1. La₃AuAg₃(100) surface (Imm2), 9.3 Å film: PBEsol work function 3.24 eV
2. UBC (Cmcm), (100) surface, 5.4 Å film: HSE06 work function 3.37 eV
3. Zr₃RuRh₂(101̄0) surface (P3̄m1), 8.0 Å film: r2SCAN work function 3.63 eV
4. NiPS (P21/c), (010) surface, 8.2 Å film: PBEsol work function 5.27 eV